Computed values

* CuCl (110), reaction Cu* + TMEDA(g) → Cu(TMEDA)* (TMEDA = tetramethylethylenediamine) at a top Cu atom (originally bonded to 3 Cl), 1.60 nm² supercell: RPBE//r²SCAN+rVV10 (remark: not checked against measurements; the whole slab distorted, so it may not be the real surface) reaction energy of ligand uptake -0.16 eV
* B1 magnesium oxide, Cd replacing Mg, charge 0, atom: O with 5 Mg at 2.01 to 2.13 Å and 1 Cd at 2.23 Å, 2.2 Å from the defect: DFT-r2SCAN QTAIM atomic charge of O in the ground state -1.59 e, defect-induced change in the Bader charge on oxygen 0.08 e
* gaseous Co(NH2)2, name: diamidocobalt: G0W0@ωB97X-D3(BJ)//ωB97X-D3(BJ) (remark: not checked against measurements) binding energy of occupied level 1 counted down from the HOMO, degenerate levels counted once 8.4 eV, binding energy of occupied level 2 counted down from the HOMO, degenerate levels counted once 8.7 eV, binding energy of occupied level 3 counted down from the HOMO, degenerate levels counted once 9.4 eV, binding energy of occupied level 4 counted down from the HOMO, degenerate levels counted once 9.5 eV, binding energy of occupied level 5 counted down from the HOMO, degenerate levels counted once 9.5 eV, binding energy of occupied level 6 counted down from the HOMO, degenerate levels counted once 9.9 eV
* amorphous Ga-Zn-O with Ga:Zn = 1:1, O atom (bonded to 1 Ga and 2 Zn; 3.14 Å from the defect) at an O vacancy (charge 0; the missing O was bonded to 1 Ga and 3 Zn; nearest metals Zn at 1.6 Å, Zn at 1.6 Å, Zn at 1.9 Å, Ga at 2.2 Å and Ga at 3.2 Å): DFT-r2SCAN (remark: not checked against measurements; a learned potential made the glass; with the core hole its sign may differ) initial-state oxygen 1s core-electron binding energy minus its mean value in the film without defects -0.43 eV, initial-state chemical shift of the O 1s XPS binding energy from the same atom's defect-free value -0.04 eV
* amorphous In-Ga-Zn oxide (In:Ga:Zn = 5:1:6), Zn atom (bonded to 4 O; 3.22 Å from the defect) at an O vacancy (charge 0; the missing O was bonded to 4 Zn; nearest metals Zn at 1.5 Å, Zn at 1.6 Å, Zn at 1.7 Å, Zn at 2.9 Å and Zn at 3.2 Å): HSE06 on r²SCAN geometries (remark: such values missed their lab check; a learned potential made the glass) ⁶⁷Zn quadrupole coupling C_Q (eQV_zz/h) 24.0 MHz
* adsorbate-free Ge(001)-(2x1), band of the Ge-H stretch of GeH bonded to three Ge (one mode per cell) at the reacting site after the step PH3(g) → PH2* + H* (at the two atoms of one dimer (bare Ge and bare Ge)), 2.6 nm² surface cell: r²SCAN+rVV10 (remark: the product may have lower forms) harm. freq. 2054 cm^-1, anharmonic vibrational frequency in the Morse approximation 1972 cm^-1, harmonic band position after H → D exchange 1462 cm^-1
* bare TiN(100), surface Ti atom (bonded to 5 N and H, and to B of the adsorbate; 0.1 Å below the adsorbate-free surface's top heavy atom) beside the adsorbed product of the step BH3 → BH2* + H*, coverage 0.86 per nm²: r²SCAN ΔSCF on r²SCAN+rVV10 geometries (remark: its lab check passed, but had no case like this; its calibration, in a metal, may not carry over; the product may have lower forms) Ti 2p3/2 binding energy (referenced to the Fermi level, calibrated to one measured line) 454.86 eV
* Mo(CO)6 adsorbed on tetragonal MoSi2(110) with mixed Mo/Si termination: r²SCAN+rVV10//rev-vdW-DF2 (remark: the same calculation in rev-vdW-DF2 missed its lab check on binding energies) free energy of adsorption with harmonic vibrational contributions at 200 °C and 10 Pa 0.09 eV, free energy of adsorption with harmonic vibrational contributions at 300 °C and 10 Pa 0.37 eV, free energy of adsorption with harmonic vibrational contributions at 400 °C and 10 Pa 0.65 eV